First-principles data

Formula & Case & Theory & Remark & Result \\
\hline
WOCl4 adsorbed at the bare (101) facet of anatase-phase TiO2 & 0.86 intact molecules per nm² & RPBE-D3//r2SCAN+rVV10 & not checked against measurements; partly dissociated, with a bond stretched by over 18%; at best metastable, as a reacted form is lower in r2SCAN+rVV10 & E_slab+ads − E_slab − E_ads,free -1.34 eV \\
asymmetric 35.4° grain boundary (1 -4 1)/(-11 -4 5) (Σ27) in CsCl-type RhAl & - & LAK + Landauer transport & the same calculation in r2SCAN missed its lab check on pure metals' clean boundaries & area-specific resistance 3.58 fΩ m²; mean reflection coefficient for electrons arriving from the (1 -4 1) grain 61.3 %; mean reflection coefficient for electrons arriving from the (-11 -4 5) grain 59.2 %; G/A (Landauer) 0.1684 ×10¹⁵ S/m² \\
gas-phase ion-pair formation e⁻ + B(allyl)Cl2 → BCl2⁻ + allyl⁺ + e⁻ & - & CCSD(T)//ωB97X-D3(BJ) & not checked against measurements & Eth (thermochemical, 0 K) 10.48 eV \\
a 5-layer stack of WS2 in AbA BcB AbA CaC AcA stacking & sites lettered from the bottom, anions in capitals & HSE06-D3(BJ) on r2SCAN+rVV10 geometries & not checked against measurements & potential step (top vacuum minus bottom vacuum) 50.8 mV; perpendicular 2D polarization P⊥ (positive from bottom to top) 0.450 pC/m \\
wurtzite Al0.83Sc0.17N with Ga on 50% of the cation sites & stress-free, one quasi-random Ga24Al16Sc8N48 cell, uniform polarization reversal through the layered hexagonal structure & PBEsol & not checked against measurements & polarisation switching barrier 255.6 meV per formula unit; energy difference between the reversed and initial states at fixed dopant positions 1.2 meV per formula unit \\
the gas-phase dissociative electron attachment e⁻ + Me2SO → CH3SO⁻ + CH3 & parent molecule: dimethyl sulfoxide & ωB97M-V//ωB97X-D3(BJ) & not checked against measurements & Eth (thermochemical, 0 K) 1.25 eV \\
Sn-doped, O-deficient polar orthorhombic Pca2_1 Hf0.5Zr0.5O2 with Sn on 6.25% of cation sites and uncompensated vacancies on 1.56% of O sites & stress-free, Hf15Zr15Sn2O63 SQS supercell, one configuration & r2SCAN+rVV10 & - & mean atomic charge of Sn from Bader analysis 2.03 e; mean atomic charge of Hf from Bader analysis 2.73 e; mean atomic charge of Zr from Bader analysis 2.69 e; mean atomic charge of O from Bader analysis -1.35 e \\
gaseous SnH2(OH2)⁺ & doublet, in loosely held pieces, cation of: aquadihydridotin & ωB97X-D3(BJ) & - & Hirshfeld charge q(Sn) 0.60 e; Hirshfeld spin density on Sn 0.94 \\
the reaction Ru(dmpd)2(g) + 39/2 O2(g) → Ru(s) + 14 CO2(g) + 11 H2O(g) & dmpd: 2,4-dimethylpentadienyl & RPBE//rev-vdW-DF2 & this method missed its lab check, putting depositions too far uphill & electronic energy of reaction -80.04 eV; free energy change of the reaction at 200 °C, 1 bar of each gas -82.40 eV; free energy change of the reaction at 300 °C, 1 bar of each gas -82.99 eV; free energy change of the reaction at 400 °C, 1 bar of each gas -83.58 eV \\
reaction Ni(dmap)* → Ni(CH3N(CH3)CH2C(CH3)O)* + H* on Al/Ni-terminated NiAl(110) & dmap: 1-dimethylamino-2-propoxide & optB88-vdW//rev-vdW-DF2 & the same calculation in rev-vdW-DF2 missed its lab check; the barrier may be too low, as DFT didn't follow the whole path & ETS − EIS, with the adsorbed reactant as initial state 1.15 eV \\
free pair of neutral calcium and krypton atoms & head-on approach along the lowest potential curve found, at the stated c.m. energy & scalar-relativistic PBE0 & not checked against measurements & distance of closest approach at 1000 eV 0.545 Å; distance of closest approach at 3000 eV 0.3755 Å \\
a-Al2O3 with a surface OH coverage of 7.2 per nm² & reaction [C6H13S]* + MoCl5 → Cl* + [C6H13S]MoCl4 at a full inhibitor layer of hexanethiol (bound by HexSH + OH* → C6H13S* + H2O; 4.5 per nm²), less one molecule per cell,, 1.11 nm² supercell, gas pressure 10 Pa & transition-state theory on r2SCAN+rVV10 & not checked against measurements; a higher saddle may lie on the way; from a constrained structure, not a true saddle; one patch of a glass that a learned potential made; the products lie above the transition state; the slab has a lower form; the top may be a constrained point on the way into the layer; with estimated vibrations & Arrhenius activation energy for reaction from the adsorbed state (400 °C) 0.21 eV; log10 of the frequency factor for reaction of the adsorbed molecule in s⁻¹ at 400 °C 10.3; base-10 logarithm of the unimolecular rate constant from the adsorbed state in s⁻¹ at 400 °C 8.8; lg of the reactive collision probability at the surface at 400 °C -2.2 \\
amorphous Si3N4 with 4.3 NH2 and 4.3 NH per nm² & reaction [C2H3O2]* + Mo(cht)(CO)3 → [C2H3O2]Mo(cht)(CO)2* + CO (Mo(cht)(CO)3 = tricarbonyl(cycloheptatriene)molybdenum) at a full inhibitor layer of acetic acid (bound by AcOH + NH2* → C2H3O2* + NH3; 4.3 per nm²), less one molecule per cell,, 1.16 nm² cell, gas at 10 Pa & transition-state theory on ωB97M-V//r2SCAN+rVV10 & not checked against measurements; an unconfirmed saddle; its edge-sharing tetrahedra may be unusually reactive; one patch of a glass that a learned potential made; the slab has a lower form; with estimated vibrations & Arrhenius activation energy for reaction from the adsorbed state (250 °C) 1.46 eV; base-10 logarithm of the unimolecular rate constant from the adsorbed state in s⁻¹ at 250 °C -1.4; log kb (base 10, backward reaction, s⁻¹) at 250 °C 4.5; lg of the reactive collision probability at the surface at 250 °C -11.2 \\
adsorbed tungsten cluster of 3 atoms on clean ZrN(100) & lowest-energy structure lying parallel to the surface & r2SCAN+rVV10 & - & shortest W-W bond length in the cluster 2.44 Å; distance to the nearest surface N atom 2.00 Å; Q_Bader of the cluster -0.57 e; μ_spin(cluster), Hirshfeld 0.9 μ_B; energy to detach the cluster from the support with its shape held frozen (positive if bound) 9.97 eV \\
amorphous indium gallium zinc oxide with an atomic ratio of In:Ga:Zn = 2:2:1 & O atom (bonded to 3 In and 1 Ga at 2.02 to 2.46 Å), non-defective cell, melt-quench realization 5 & r2SCAN with semicore states & such values missed their lab check; a learned potential made the glass & electric quadrupole coupling constant C_Q of the O-17 nucleus 2.93 MHz \\
bare RuAl (110) substrate & Cl atom (bonded to Ta) of intact adsorbed TaCl5, adsorbate coverage of 1.00 per nm² & r2SCAN on r2SCAN+rVV10 geometries & at best metastable, as a reacted form is lower; a charge-transfer final state, so the main line may lie higher & Bader atomic charge q(Cl) in the core-hole final state, hole charge counted 0.03 e; change in adsorbate Bader electron population from the ground state to the core-hole state (overestimates electron transfer) 0.95 \\